Computed values

We ran DFT (r2SCAN) on Sn4Cu4Dy3 [#71] and found that its formation enthalpy is -0.57 eV atom⁻¹.
We ran DFT (r2SCAN) on PdMoHf2 [#123] and found that its formation enthalpy is -0.45 eV atom⁻¹.
When Hg2CsBr5 [#11] is calculated with DFT (r2SCAN), the formation enthalpy is -0.96 eV atom⁻¹.
When 15R-zinc monosulfide [#160] is calculated with DFT (r2SCAN), the formation enthalpy is -0.98 eV atom⁻¹. In experiments on ZnS (phase not stated), the formation enthalpy is -48.5 kcal/mol (298 K).
We ran r²SCAN+D4 on La4P2I3 [#164] and found that its formation enthalpy is -1.77 eV atom⁻¹.
We ran r²SCAN+U+rVV10 on FeCu5O8 [#216] and found that its formation enthalpy is -0.81 eV atom⁻¹.
When 1T-tantalum(IV) telluride [#164] (no spin) is calculated with r²SCAN+rVV10, the formation enthalpy is -0.39 eV atom⁻¹.
We ran r²SCAN+rVV10 on In2TeS4 [#87] and found that its formation enthalpy is -0.50 eV atom⁻¹.
When Li7FeTa8O24 [P1] is calculated with DFT (r2SCAN), the formation enthalpy is -2.75 eV atom⁻¹.
When NiZr3B3 [#63] is calculated with DFT (r2SCAN), the formation enthalpy is -0.62 eV atom⁻¹.
When MnZn3Hg8Se12 [#1] is calculated with r²SCAN+rVV10, the formation enthalpy is -0.43 eV atom⁻¹.
We ran r²SCAN+U on Mo2Y5O12 [#5] and found that its formation enthalpy is -3.35 eV atom⁻¹.